DFT results

DFT (r2SCAN) run on tetragonal CeFeGe3 [I4mm, No. 107], [001] axis strained by +2%, remaining dimensions unchanged finished: nearest-neighbor distance averaged over all atoms = 2.441 Å, shortest Ge–X distance (X in the first shell) = 2.259 Å, longest Ge bond length in the first coordination shell = 2.317 Å
PET-OMat-S+D3(BJ) (machine-learned potential) run on monoclinic Ga2AlTe3 [C2/m, No. 12], under uniaxial strain of +1.2% in the [010] direction finished: E_strain = 0.772 meV/atom, uniaxial stress (tension positive) = 0.688 GPa
hybrid DFT (HSE06) run on tetragonal Zr4CN3 [I4/mmm, No. 139] finished: heat of formation = -1.69 eV per atom
PBEsol+SOC run on tetragonal Ru2Ni3Ag [P4/mmm, No. 123] finished: density of states within about 0.2 eV of the Fermi energy = 1.323 states/eV per atom